Simulation summary

| crystal | symmetry | system | theory | remark | mean electron effective mass [m_e] |
|---|---|---|---|---|---|
| Sc4MoWN8 | F222 | - | MS-B86bl | - | 0.40 |
| Sc₇InN₈ | Cmmm, #65 | - | DFT-PBEsol | - | 0.24 |
| CsRbCaCl₂Br₂ | I4mm, #107 | - | DFT (LDA) | - | 0.37 |
| BaCaSiS4 | P21/m | - | DFT (r2SCAN) | - | 0.80 |
| Na2LaSbTe4 | P2/m | - | r²SCAN+D3(BJ)-ATM | doubtful | 0.25 |
| CaGa2SiN4 | I-42m | - | DFT (r2SCAN) | - | 0.24 |
| Ba2GaSbO6 | Fm-3m | - | hybrid DFT (HSE06) | - | 0.20 |
| CuSc₄AlTe₈ | P4̄2m, #111 | - | r²SCAN+rVV10+SOC | - | 0.65 |
| Cu₂CdSiSe₂Te₂ | C2, #5 | - | HISS+SOC | - | 0.15 |
| TlAsF₄ | C2, #5 | - | DFT (r2SCAN) | - | 1.29 |
| Na2Hg2TeSe | C2/m | - | DFT (r2SCAN) | - | 0.32 |
| Tl₂CaF₄ | I4/mmm, #139 | - | HSEsol | - | 0.50 |
| Mg₄TaNbN₆ | C2, #5 | - | AM05 | - | 0.39 |
| NaLi₂Nb₃O₆ | Cm, #8 | - | r²SCAN+D3(BJ)-ATM | doubtful | 1.58 |
| Cd2MgSTe2 | P3m1 | - | DFT (r2SCAN) | - | 0.17 |
| Ba₂PbSrO₄ | Cmmm, #65 | - | DFT (r2SCAN) | - | 0.59 |
| NiSiS₃ | C2/m, #12 | - | hybrid DFT (HSE06) | - | 0.70 |
| HfGe₃Si₂N₈ | R3m, #160 | - | DFT-PBEsol | - | 0.38 |
| K2AgCuTe2 | P-6m2 | - | mBEEF | - | 0.11 |
| Mg₂Cd₂ZnTe₅ | Imm2, #44 | - | HLE17 | - | 0.17 |
| Cu₃AgGe₂S₄Te₂ | P1, #1 | - | DFT (r2SCAN) | - | 0.12 |
| Mg2HgI4 | R-3m | - | DFT (LDA) | - | 0.38 |
| Cs₂Li₂PtO₄ | C2/m, #12 | - | DFT (r2SCAN) | - | 1.83 |
| Ga₂Al₂TeS₃Se₂ | P1, #1 | - | HISS | doubtful | 0.27 |
| Al₂Si₂AsP | Cm, #8 | - | DFT (r2SCAN) | doubtful | 0.34 |
| SrSnN₂ | I4̄2d, #122 | - | DFT-PBEsol | - | 0.22 |
| In₂AlPSb₂ | I4̄m2, #119 | with the lattice vectors of In₂GaPSb₂ | DFT-PBEsol | doubtful: the gap is so narrow that the bands may be inverted | 0.03 |
| PbZnSe₂ | R3m, #160 | - | MS-PBEl | - | 0.25 |
| LaHTe₂ | P2₁/m, #11 | - | PBEsol+D3(BJ) | - | 0.90 |
| Mg4ZnSe2Te3 | R3m | - | hybrid DFT (HSE06) | - | 0.20 |
| BaMg₂S₃ | Immm, #71 | - | DFT (r2SCAN) | - | 0.45 |
| LiAgIn₂SeS₃ | P1, #1 | - | HSE12s | - | 0.22 |